r²SCAN gives Eu2UP3 in Immm (remark: the magnetic order is undecided) a magnetization M of 2.50 μB/atom. GGA-PBE gives AlPt5Cr2 in P4/mmm, no. 123 a magnetization M of 0.89 μB/atom. GGA-PBE gives VRbF6 in R-3m, no. 166 a magnetization M of 0.00 μB/atom. GGA-PBE predicts that GaCrF6 in R-3 has a magnetization M of 0.38 μB/atom. HSE gives YLiGeO4 in Pnma, no. 62 a magnetization M of 0.00 μB/atom. r²SCAN predicts that Cu4RbTeS2 in P4/mmm, no. 123 has a magnetization M of 0.00 μB/atom. r2SCAN+U+rVV10 predicts that NiKCl3 in P63cm, no. 185 has a magnetization M of 0.00 μB/atom. r2SCAN+rVV10 gives Hg3S2F2 in I213 a magnetization M of 0.00 μB/atom. r²SCAN gives Co5B2P in I4/mcm, no. 140 a magnetization M of 0.72 μB/atom. GGA-PBE predicts that Gd2Mg8Bi7 in R-3m has a magnetization M of 0.00 μB/atom. r2SCAN+rVV10 gives MoU3Sb5 in P63/mcm, no. 193 a magnetization M of 0.49 μB/atom. r²SCAN predicts that hcp TcH has a magnetization M of 0.00 μB/atom. r2SCAN+U gives NiTl3Cl5 in Cmcm, no. 63 a magnetization M of 0.00 μB/atom. r²SCAN predicts that ThO2 in P4/nmm, no. 129 has a magnetization M of 0.00 μB/atom. r²SCAN predicts that ScCrO3 in C2 has a magnetization M of 0.00 μB/atom. GGA-PBE gives Gd3Si5 in P-62m, no. 189 a magnetization M of 0.00 μB/atom.